DFT results

Q: What does HSE06 give for rhombohedral Mg2AuZn3 (R-3m)?
A: The DOS near E_F (about ±0.4 eV) is 0.223 states/eV per atom.

Task: estimate the v2-sregTM result for neutral H_i in orthorhombic Mo5RuPtAl (Pmm2) (supercell size: 32 atoms).
Answer: DOS near E_F (about ±0.4 eV) 0.609 states/eV per atom

Q: What does PBEsol give for Mn5Cr3Co4Ge4 (P-43m) (remark: doubtful)?
A: The DOS near E_F (about ±0.4 eV) is 0.494 states/eV per atom, the spin polarization near E_F is 50.64 %, the maximum site-projected spin moment is 2.635 Bohr magnetons and the mixing energy relative to Cr2CoGe and Mn2CoGe in the F-43m structure is -41.70 meV atom⁻¹.

Q: What does PBEsol give for a neutral La vacancy in LaNiAgSi2 (P4/nmm) (30-atom cell)?
A: The DOS near E_F (about ±0.4 eV) is 0.451 states/eV per atom.

Q: What does HSE12s give for tetragonal BaZnIn6 (P4/mmm)?
A: The DOS near E_F (about ±0.4 eV) is 0.270 states/eV per atom.

Task: estimate the r²SCAN result for neutral V_Al (next to 8 Al and 4 Ta) in tetragonal Ta2CuAl5 (P4/mmm) (supercell size: 32 atoms).
Answer: DOS near E_F (about ±0.4 eV) 0.674 states/eV per atom

Task: estimate the r²SCAN result for tetragonal ZrTi2NbN4 (P4mm).
Answer: DOS near E_F (about ±0.4 eV) 0.422 states/eV per atom

Task: estimate the r²SCAN result for tetragonal Zr5TaZn4 (P4/mmm).
Answer: DOS near E_F (about ±0.4 eV) 0.710 states/eV per atom

Q: What does MN15-L give for orthorhombic Pt5Ag3 (Cmmm)?
A: The DOS near E_F (about ±0.4 eV) is 0.708 states/eV per atom.

Q: What does r2SCAN+rVV10 give for Ge substituting for Ga (site 3 of 4) in CaNi4Ga8 (C2/m) (1 in 16)?
A: The DOS near E_F (about ±0.4 eV) is 0.334 states/eV per atom.

Q: What does HSE06 give for tetragonal ScCu5Sn2 (P4/mmm)?
A: The DOS near E_F (about ±0.4 eV) is 0.249 states/eV per atom.

Q: What does AM05 give for Pd_Cu (site 1 of 2) in hexagonal Cu6ZnGa (P-6m2) (1-in-18 replacement)?
A: The DOS near E_F (about ±0.4 eV) is 0.281 states/eV per atom.

Task: estimate the r²SCAN result for S substituting for O in HfZr3O (R-3m) (1 in 7).
Answer: DOS near E_F (about ±0.4 eV) 0.723 states/eV per atom

Q: What does MVS give for Cd_Zn (5-fold site) in tetragonal La2Zn3AlGe4 (P-4m2) (dopant: Cd, 16.7%) (remark: doubtful)?
A: The DOS near E_F (about ±0.4 eV) is 0.364 states/eV per atom.

Task: estimate the HSE12 result for Pd substituting for Pt (next to 9 Cu and 3 Pt) in PtCu (Pmc21) (1 in 12).
Answer: DOS near E_F (about ±0.4 eV) 0.388 states/eV per atom

Task: estimate the PBEsol result for trigonal BaSr2Fe3O9 (P-3m1).
Answer: DOS near E_F (about ±0.4 eV) 0.242 states/eV per atom, spin polarization near E_F -31.47 %, Γ-point frequency of the computational cell's topmost phonon branch 505.0 cm^-1, maximum site-projected spin moment 2.717 Bohr magnetons and mixing energy relative to BaFeO3 and SrFeO3 in the Pm-3m structure 5.357 meV atom⁻¹